At the r²SCAN level, the bound Br–vacancy pair, with the vacancy on the Al site, in RuAl [Pm-3m] (Br coordination: 8 Ru + 6 Al) (remark: not checked against measurements; the small cell strains the interstitial, raising its energy; the lone vacancy reconstructs, with one Ru atom moved from its own site to a site of Al) shows a binding energy of interstitial Br to the vacancy (positive if they attract, without zero-point energy) of 6.50 eV and a binding energy of interstitial Br to the vacancy (positive if they attract, with zero-point energy) of 6.52 eV.